DFT results

## triclinic disilver carbonate (P-1)
DFT-PBE results
density ρ: 5.186 g/cc
mean nearest-neighbor separation: 1.613 angstrom
a: 4.652 angstrom
length of lattice vector b: 5.420 angstrom
unit-cell edge length c: 7.525 angstrom
mean radius of the first coordination shell around the silver site: 2.662 angstrom
experiment: Ag2CO3 (P21/m): density = 6.077 g/cm³ (given as specific gravity)

## trigonal CuAgCl2 (P3m1)
GLLB-SC results
calculated energy band gap: 2.2 eV

## hexagonal AlAg (P-6m2), (0001)-plane biaxial strain: -2%
TPSS results
near-Fermi-level density of states (DOS, window half-width ≈ 0.2 eV): 0.240 states/eV per atom
average band velocity magnitude at E_F: 10.03 10⁵ m/s
average in-plane stress (tensile positive): -3.395 GPa

## tetragonal Rh2Pb2O5 (P4/mmm)
MACE-MPA-0 (machine-learned potential) results
formation enthalpy: -0.8 eV per atom